Calculated properties

Crystal & Space group & Functional & Result \\
\hline
tetragonal AgHf$_4$Zn & P4/mmm & r2SCAN & formation energy from the elements -0.2 eV atom⁻¹ \\
monoclinic Li$_2$S$_3$ScSeY & Pm & M06-HF & calculated E$_g$^dir 7.335 eV \\